CaLaAsSe (space group R3m) by GGA-PBEsol -> directionally averaged hole effective mass (harmonic mean) 0.569 m_0, G_Hill 35.06 GPa, Young's modulus E in the Hill approximation 87.29 GPa, C11 105.8 GPa, C12 31.70 GPa
Sn6SiO8 (space group I-4m2), Re substituting for Sn, 1 in 12 by vdW-DF2 -> calculated energy gap between occupied and unoccupied states 0.034 eV
Ag2Ga3Sn3 (space group C222) by SevenNet-l3i5 (machine-learned potential) -> E_form 0.06 eV atom⁻¹
AlY8 (space group I4/mmm), (110) facet, 14.8 Å film by GGA-PBEsol -> calculated VBM–CBM gap 0.00 eV
Zr2Mn2CGe2 (space group I4/mmm) by r²SCAN -> a-axis length 3.947 angstrom, cell length c 14.01 angstrom, mass density 6.843 g/cm³, average nearest-neighbor distance ⟨dNN⟩ 2.282 angstrom, minimum distance between any two atoms 1.973 angstrom
Ru11Rh3 (space group P3m1) by HSE -> K0 348 GPa
Mo3Mg2O8 (space group P6_3mc), point defect Mn_{Mg} (4-fold site), 1 in 4 by AM05 (remark: doubtful: this method may have relaxed the cell to another structure than the given one) -> maximum local spin moment 4.222 μB
Al3Ni5 (space group Pbam), (100) facet, 4.9 Å film by r²SCAN -> calculated VBM–CBM gap 0.00 eV
MoSSe (space group R3m), two-dimensional structure, 2 layers by r2SCAN+D3(BJ) -> CBM effective mass 0.48 m_0
GaCuAg (space group P-6m2), point defect Zn_{Ga}, 1 in 12 by r²SCAN -> density of electronic states g(E) within roughly 0.4 eV on either side of the Fermi level 0.263 states/eV per atom
PbMgKCs (space group Ama2), point defect Ba_{K}, 1 in 8 by GGA-PBEsol -> calculated energy gap between occupied and unoccupied states 0.000 eV
ScLa5As2S (space group Cm) by SevenNet-l3i5 (machine-learned potential) (remark: doubtful: it relaxed to a cell whose proportions differ from the given one's by over 8%) -> E_form -1.09 eV atom⁻¹
Al6Cu5Ni (space group Cmmm) by r²SCAN -> density of electronic states g(E) within roughly 0.4 eV on either side of the Fermi level 0.202 states/eV per atom
anti-B-sesquioxide-type Mg3N2 (space group C2/m), (100) surface, 15.3 Å film by r2SCAN+rVV10 -> ionization potential 4.34 eV
Bi2SnLa (space group C2/m) by r²SCAN -> density of electronic states g(E) within roughly 0.4 eV on either side of the Fermi level 0.603 states/eV per atom
In2Sc3Se6 (space group C2/m), (010) facet, 11.5 Å film by HSE -> electron work function 5.09 eV
NdTeCl, (001) film, about 8 Å thick, with Se for the outermost Te by GGA-PBEsol -> magnetic moment 1.00 μ_B/atom
AuNi2PtSc4 (space group R-3m), (11-20) facet, 9.1 Å film by r²SCAN -> surface energy σ 1.31 J/m^2
InNaK2P2 (space group C2/c), point defect Se_{P}, 1 in 8 by DD-RSH-CAM (remark: doubtful) -> total magnetic moment per cell 0.500 μB, maximum local spin moment 0.104 μB
ScSb5Se6Te3 (space group Cm), two-dimensional structure, 2 layers by r2SCAN+rVV10 -> calculated VBM–CBM gap 0.36 eV
Bi2ScS4Br (space group C2/m) by HSE -> a-axis length 12.70 angstrom, b-axis lattice constant 3.829 angstrom, cell length c 9.651 angstrom
InPt2Gd (space group P6_3/mmc), (10-10) facet, 7.9 Å film by GGA-PBEsol -> magnetic moment 1.77 μ_B/atom
TaAu4 (space group C2/m), Ag substituting for Au (site 2 of 2), 1 in 24 by r²SCAN -> a-axis length 9.031 angstrom, b-axis lattice constant 4.226 angstrom, cell length c 6.380 angstrom, average of the 12 shortest interatomic distances from the doping site 2.905 angstrom, change in cell volume per atom -0.049 %
MgCd7Te8 (space group Fmm2) by RS-DDH -> calculated largest energy gap near the Fermi level 1.620 eV, calculated energy gap between occupied and unoccupied states 1.620 eV
ZnSiO3 (zinc metasilicate) (space group Ibam), point defect Te_{Zn}, 1 in 8 by LDA -> calculated energy gap between occupied and unoccupied states 1.393 eV
VNb5 (space group C2/m), (110) facet, 9.2 Å film by r2SCAN+SOC (remark: doubtful: it includes the strain energy of another functional's geometry) -> surface energy σ 2.49 J/m^2
SnNiRhLaAs (space group P4/nmm), (100) facet, 12.8 Å film by GGA-PBEsol -> electron work function 3.93 eV
Pb4SSe2Te (space group R3m), (11-20) facet, 6.5 Å film by HSE -> average nearest-neighbor distance ⟨dNN⟩ 2.759 angstrom, slab thickness d between the centres of the outermost atoms 4.703 angstrom, minimum distance between any two atoms 2.503 angstrom
Mo2SSe2Te (space group Cm), Sb substituting for Te (site 2 of 2), 1 in 4 by r2SCAN+rVV10+SOC (remark: doubtful: it includes the strain energy of another functional's geometry) -> ΔE_sub 1.24 eV
AlCoTi2 (space group R3m), (11-20) facet, 7.1 Å film by GGA-PBEsol -> average nearest-neighbor distance ⟨dNN⟩ 2.413 angstrom, slab thickness d between the centres of the outermost atoms 5.730 angstrom, minimum distance between any two atoms 2.240 angstrom
SnCdCu2S3Se (space group Cm), point defect Sb_{Sn}, 1 in 4 by OFR2 (remark: doubtful: it includes the strain energy of another functional's geometry) -> ΔE_sub 1.28 eV
NbCrCa2O6 (space group P2_1/c) by HSE (remark: not the ground state) -> calculated largest energy gap near the Fermi level 3.518 eV, calculated energy gap between occupied and unoccupied states 3.518 eV, maximum local spin moment 2.571 μB